Simulation summary

[transition-state theory with Eckart tunneling on PW6B95-D3(BJ)//ωB97X-D3(BJ)] gas-phase reaction between Ga(CH₃)₃ and CH₃ yielding Ga(CH₂)(CH₃)₂ and CH₄ by abstraction: log₁₀ of the second-order rate constant (cm³ molecule⁻¹ s⁻¹) in the infinite-pressure limit at 100 °C = -16.8, log₁₀ of the second-order rate constant (cm³ molecule⁻¹ s⁻¹) in the infinite-pressure limit at 200 °C = -15.9, log₁₀ of the second-order rate constant (cm³ molecule⁻¹ s⁻¹) in the infinite-pressure limit at 300 °C = -15.3, log₁₀ of the second-order rate constant (cm³ molecule⁻¹ s⁻¹) in the infinite-pressure limit at 400 °C = -14.8
[r2SCAN+rVV10] amorphous InGaZnO₄ with a surface OH density of 6.9 nm⁻², C atom (bonded to 3 H and Al; C-Al 1.97 Å) of intact adsorbed AlMe2Cl, areal coverage of 0.86 per square nanometer (remark: one small patch, and a learned potential made the glass; the surface is metastable, as it has a lower form; a bond of the surface opens): shortest C-H bond distance = 1.09 Å, d_max(C–H) = 1.10 Å, vertical offset Δz from the highest non-H atom of the pre-adsorption surface = 0.6 Å
[DD-PBE0 on HSE06 geometries] m-hafnia, nickel incorporated on the hafnium sublattice (NiHf), charge +1, spin 1/2, about C1 symmetry, nucleus: O with 1 Ni at 1.95 Å and 2 Hf at 2.37 to 2.40 Å, with the most spin (remark: a lower, rearranged state exists; the ground state is unsure): isotropic hyperfine parameter a for ¹⁷O = -54.4 MHz, electron–nuclear dipolar coupling constant T for ¹⁷O (A∥ = A_iso + 2T) = -130 MHz, ¹⁷O nuclear quadrupole coupling e²Qq/h = -12.9 MHz, N↑ − N↓ in the atom's Voronoi cell = 0.906 electrons
[r2SCAN] H impurity in a Σ3 [11̄0](112) symmetric tilt boundary of FCC Cu, with 1.6 solute atoms per square nanometre (remark: this method missed its lab check): strongest-binding-site segregation energy, relative to the most stable site in bulk Cu (negative if bound) = -0.07 eV
[B2GP-PLYP-D3(BJ)//ωB97X-D3(BJ)] gas-phase dissociative ionization e⁻ + B(CH2SiMe3)Cl2 → BCl2⁺ + CH2SiMe3 + 2 e⁻ (remark: not checked against measurements): thermochemical reaction threshold ΔE(0 K) = 11.90 eV
[r2SCAN-D4//ωB97X-D3(BJ)] gas-phase reaction e + MoOCl₃ → MoOCl₂ + Cl⁺ + 2e (remark: not checked against measurements): thermochemical reaction threshold ΔE(0 K) = 16.60 eV
[HSE06] hydrogen interstitial close to the amorphous SiO₂/amorphous InGaZnO₄ interface, 1.0 Å from interface 1 in a-InGaZnO₄, bonded to 1 O for q = +1 and to 2 Ga for q = -1 (remark: one site in one model; shallow levels aren't counted): most stable charge state over the full EF range of the a-InGaZnO₄ bandgap = 1 e
[transition-state theory on rev-vdW-DF2//r2SCAN+rVV10] amorphous TiO2 with 4.1 OH per nm², HfCl4 adsorbed on a full inhibitor layer of trimethoxy(propyl)silane (bound by Si(nPr)(OMe)3 + H* → SiC5H13O2* + CH4O; 2.0 per nm²), 1.46 nm² cell (remark: not checked against measurements; it binds more strongly between the inhibitors; one patch of a glass that a learned potential made; with estimated vibrations): molecular desorption activation energy from the local Arrhenius slope at 250 °C = 1.15 eV, log10(k_des/s⁻¹) for molecular desorption at 150 °C = 4.8, log10(k_des/s⁻¹) for molecular desorption at 250 °C = 7.4, log10(k_des/s⁻¹) for molecular desorption at 350 °C = 9.2
[r2SCAN+rVV10//rev-vdW-DF2] Mo(NH₂)F₆(ad) → Mo(HF)(NH)F₅(ad) step on the Mo/N termination of β-Mo₂N(001) (remark: this method puts whole depositions too far uphill; may include the slab's own magnetism; a bond is so stretched that an adsorbate may be little more than its pieces): reaction energy relative to isolated adsorbed species, without coadsorbate interactions = 0.71 eV
[LDA] HfO₂ with the monoclinic P21/c structure, La acceptors on 12.5% of the cation sublattice, O-site vacancies (3.12%) providing charge compensation, σ = 0, single SQS configuration, Hf₂₈La₄O₆₂ (remark: not checked against measurements): smallest pseudocubic lattice constant = 5.135 Å, intermediate edge length of the pseudocubic cell = 5.187 Å, maximum pseudocubic lattice parameter = 5.272 Å
[harmonic transition-state theory on optB88-vdW//rev-vdW-DF2] the reaction Al(C2H5)F* → Al(C2H5)* + F* on Al-terminated Al3Ta(110) (remark: the same calculation in rev-vdW-DF2 missed its lab check on barriers): log₁₀ of the forward rate constant kf (s⁻¹) at 200 °C = 6.4, log₁₀ of the forward rate constant kf (s⁻¹) at 300 °C = 7.7, log₁₀ of the forward rate constant kf (s⁻¹) at 400 °C = 8.7
[r2SCAN] P63mc 4H-SiC with 1.56% substitution of Si by Sn (7.6×10²⁰ cm⁻³), periodic array of neutral dopants, site beside 4 C (hexagonal), at the undoped r2SCAN lattice, site symmetry 3m (remark: not checked against measurements; another form is close in energy, and other methods may prefer it): average Sn nearest-neighbor distance = 2.088 Å, distance from Sn to its closest neighboring atom = 2.086 Å, longest first-neighbour distance around the tin atom = 2.093 Å, deviation of the tin position from the ideal site = 0.01 Å, average first-shell distance around the replaced atom in the undoped lattice = 1.888 Å, mean linear strain ε_lin if the fixed-cell constraint were released = 0.247 %
[B2GP-PLYP-D3(BJ)//ωB97X-D3(BJ)] gas-phase dissociative ionization e⁻ + nBu → nPr + CH2⁺ + 2 e⁻, parent molecule: butyl radical (remark: not checked against measurements): thermochemical reaction threshold ΔE(0 K) = 14.37 eV
[r2SCAN] β-Si3N4 (P63/m), Cd on Si's site, net spin 1 μB at charge +1 and 2 μB at charge 0 (remark: the spin is unsure; one charge would lose its carrier to a band): ΔQ (+1/0) = 4.28 amu^½ Å, maximum displacement of any atom between the q = +1 and q = 0 geometries = 0.77 Å
[PBEsol] vacancy-compensated Sr-doped Pca2₁ HfO₂, Sr on 3.12% of cation sites and vacancies on 1.56% of O sites, cell and ions relaxed to zero stress, single Hf₃₁SrO₆₃ SQS cell, single-domain state, 1 along the long axis, 3 along P measured from the fluorite phase (remark: not checked against measurements): piezoelectric coefficient e33 = -1.32 C/m2, piezoelectric coefficient e31 = -1.44 C/m2, piezoelectric coefficient e32 = -1.48 C/m2, piezoelectric coefficient e15 = -0.23 C/m2, piezoelectric coefficient e24 = 0.59 C/m2
[HSE06 on r2SCAN+rVV10 geometries] free-standing (010) slab of polar orthorhombic (Pca21) Hf₀.₅Zr₀.₅O₂ with 4 cation layers, polar axis: c, ordering: alternate Hf/Zr planes, surface substitution: O → 2 F, count on each face: 2 per 27 Å² cell (remark: not checked against measurements; it may have no barrier to the lower form; only metastable; the k-mesh can miss a band edge): electron affinity Eea of the termination with the higher vacuum energy, using the bulk conduction band edge = 5.18 eV, E_vac − E_CBM(bulk) at the face with the lower vacuum level = 2.93 eV
[HSE06 on r2SCAN geometries] amorphous In-Ga-Zn oxide (In:Ga:Zn = 5:1:3), O atom (bonded to 3 In and 1 Zn at 1.93 to 2.22 Å), defect-free, quenched sample 2 (remark: such values missed their lab check; a learned potential made the glass): ¹⁷O NMR quadrupolar coupling parameter C_Q = 1.22 MHz
[DD-PBE0] O_i in a-In-Ga-O (In:Ga = 1:5), at a site where it rests at charge 0 as a peroxide ion, with O bonded to Ga at 1.94 Å, Ga at 1.95 Å, and O bonded to Ga at 1.94 Å, Fermi level at the conduction band minimum, against ½O2 (remark: a learned potential made the glass; not checked against measurements, and a related check on crystals missed; a single hole may be bound too weakly; one site in one model): formation energy of the defect in the -1 charge state = -0.08 eV
[rev-vdW-DF2] H–Si(100)(2×1) with one Si–H bond per dimer atom, band of the antisymmetric deformation of CH3 bonded to O (3 modes per cell) at the reacting site after the step Si-H* + Si(nPr)(OMe)3 → Si-Si(nPr)(OMe)2* + MeOH, A_cell = 1.2 nm² (remark: not checked against measurements; the product may have lower forms): IR band intensity per simulation cell (electric field along the surface normal) = 3.9 km/mol
[PBEsol] Y-doped tetragonal (P42/nmc) Hf₀.₅Zr₀.₅O₂ with Y on 12.5% of cation sites and compensating vacancies on 3.12% of O sites, in-plane lattice fixed to the polar phase's (001) plane at 0% biaxial strain, most stable orientation of this phase, one Hf₁₄Zr₁₄Y₄O₆₂ special quasirandom structure (remark: not checked against measurements; the tetragonal cell is distorted, and is tetragonal only on average): smallest pseudocubic lattice constant = 5.073 Å, intermediate edge length of the pseudocubic cell = 5.104 Å, maximum pseudocubic lattice parameter = 5.245 Å
[ωB97M-V//ωB97X-D3(BJ)] gaseous TaCl2Br, name: bromodichlorotantalum (remark: the singlet is spin-contaminated, so the true gap may differ much; a ground state's spin is unsure): electronic energy of the singlet state with respect to the triplet state = -0.04 eV
[RPBE ΔSCF on r2SCAN+rVV10 geometries] Mo(110) surface with a 1/2 ML (2×1) oxygen overlayer in threefold sites, C atom (bonded to H, O and C, and to Mo of the surface) of intact adsorbed benzaldehyde, areal coverage of 0.89 per square nanometer (remark: its lab check passed, but had no case like this): C 1s BE (vs. EF, one-point calibration to experiment) = 284.26 eV
[HSE06] zincite (zinc oxide), nitrogen–nitrogen complex (NO–NO), charge -1, spin 1/2, about Cs symmetry, nucleus: Zn with 1 N at 1.94 Å and 3 O at 1.99 to 2.02 Å, 1.94 Å from the atom with the most spin, mean of 2 alike (remark: the isotropic part lacks core polarization): ⁶⁷Zn principal hyperfine coupling constant (smallest in magnitude) = -0.45 MHz, zinc-67 hyperfine interaction along the principal axis of intermediate coupling strength = -2.45 MHz, largest-magnitude principal value of the ⁶⁷Zn hyperfine tensor = 7.08 MHz
[r2SCAN+rVV10//rev-vdW-DF2] reaction Ru(Me-amd)2(CO)2* + O* → Ru(CH3NC(CH3)NCH2)(Me-amd)(CO)2* + OH* on Ru(0001), Me-amd: N,N'-dimethylacetamidinate (remark: this method puts whole depositions too far uphill): reaction energy relative to isolated adsorbed species, without coadsorbate interactions = -0.90 eV
[r2SCAN ΔSCF on r2SCAN+rVV10 geometries] gaseous tetraisopropoxotitanium (Ti(OiPr)4), Ti atom (bonded to 4 O), one molecule in free space (remark: its calibration, in a metal, may not carry over; less sure for a transition metal in a compound): Ti 2p3/2 core ionization energy (vacuum-level reference, calibrated using one measured peak) = 462.30 eV
[LAK on r2SCAN geometries] amorphous indium gallium zinc oxide with an atomic ratio of In:Ga:Zn = 1:3:6, In atom (neighbours O at 2.05, 2.12, 2.15, 2.25 and 2.27 Å; nearest metal Zn at 3.01 Å; 2.6 Å from the defect) at an O vacancy (charge +1; the missing O was bonded to 3 In and 1 Zn; nearest metals In at 2.3 Å, Zn at 2.5 Å, In at 2.5 Å, In at 2.6 Å and In at 3.0 Å) (remark: not checked against measurements; a learned potential made the glass; it may ionize in a larger cell; the isotropic part lacks core polarization; this form is never the stable one in HSE06): isotropic hyperfine constant A_iso of ¹¹⁵In = 318 MHz, principal ¹¹⁵In hyperfine coupling constant of least magnitude = 309 MHz, principal value of A(¹¹⁵In) with the second-largest magnitude = 312 MHz, principal value of A(¹¹⁵In) with the largest magnitude = 332 MHz
[PBEsol] titanium nitride (Fm3̄m, #225), constant hydrostatic P = 8 GPa, tension ∥ [111], other σij relaxed, σ and ε referenced to the state under P alone: true stress at 1% elongation = 4.61 GPa, true stress at 2.5% elongation = 11.4 GPa, true stress at 5% elongation = 22.4 GPa, true stress at 7.5% elongation = 33.0 GPa, true stress at 10% elongation = 43.3 GPa, true stress at 12.5% elongation = 53.1 GPa
[rev-vdW-DF2] CH₃O adlayer on Si-terminated CoSi₂(111), lateral cell area: 1.12 nm² (remark: not checked against measurements; lies above a mixture of thinner and denser layers in rev-vdW-DF2): mean energy of formation per adspecies at a surface density of 3.6 nm⁻², relative to CH₄(g), H₂O(g) and H₂(g) = 0.19 eV, mean energy of formation per adspecies at a surface density of 5.4 nm⁻², relative to CH₄(g), H₂O(g) and H₂(g) = 0.15 eV
[r2SCAN] amorphous indium gallium oxide with an atomic In:Ga ratio of 3:1, O atom (bonded to 1 In and 2 Ga; 2.84 Å from the defect) at an O vacancy holding one H (charge -1; as H on metal; the missing O was bonded to 3 In and 1 Ga; nearest metals Ga at 1.3 Å, In at 1.7 Å, In at 2.6 Å, In at 2.6 Å and In at 3.7 Å) (remark: such values missed their lab check; a learned potential made the glass; metals trap two of the electrons, and in HSE06 such forms are almost never as stable as charge +1): ¹⁷O NMR quadrupolar coupling parameter C_Q = 5.70 MHz, quadrupole asymmetry parameter η = 0.82
[r2SCAN on r2SCAN+rVV10 geometries] m-ZrO₂ (010) slab in vacuum (P21/c, 5 cation layers), before adsorption (remark: not checked against measurements; it may have no barrier to the lower form; only metastable): specific surface energy (mean of both faces) = 1.7 J/m2, excess energy over the monoclinic bulk crystal (space group P21/c) = 580.9 meV per cation, vacuum-level difference ΔE_vac between the two sides (absolute value) = 0.16 eV
[HISS] O_i in a-In-Zn-O (In:Zn = 1:1), at a site where it rests at charge 0 as a peroxide ion, with O bonded to Zn at 2.04 Å, In at 2.19 Å, In at 2.21 Å, and O bonded to Zn at 2.16 Å, In at 2.23 Å (remark: a learned potential made the glass; not checked against measurements, and a related check on crystals missed; a single hole may be bound too weakly; one site in one model): charge-state transition level (0/−1) under the CBM = 0.90 eV, charge-state transition level (−1/−2) under the CBM = 1.06 eV, charge-state transition level (0/−1) referenced to the VBM = 1.94 eV, charge-state transition level (−1/−2) referenced to the VBM = 1.78 eV
[r2SCAN-D4//ωB97X-D3(BJ)] gas-phase dissociative electron attachment e⁻ + InH(OMe)2 → InH(OMe)⁻ + OCH3 (remark: not checked against measurements): thermochemical reaction threshold ΔE(0 K) = 1.12 eV